Calculated properties

am-InGaZnO₄, Zn atom (with a share of the trapped electrons; neighbours O at 1.99, 1.99 and 2.19 Å; nearest metal In at 2.55 Å; 1.61 Å from the defect) at an O vacancy holding one H (charge -1; as H on metal; the missing O was bonded to 3 In and 1 Zn; nearest metals Zn at 1.6 Å, In at 1.9 Å, In at 2.4 Å, In at 2.4 Å and Ga at 3.5 Å); r²SCAN (remark: not checked against measurements; a learned potential made the glass; metals trap two of the electrons, and in HSE06 such forms are almost never as stable as charge +1; without the cell's charged background, about 0.2 eV higher per unit of positive charge; with the core hole its sign may differ); initial-state Zn 1s binding-energy shift (relative to its element's mean in the defect-free film) 0.85 eV; initial-state Zn 1s binding-energy shift (relative to the same atom without the defect) 0.39 eV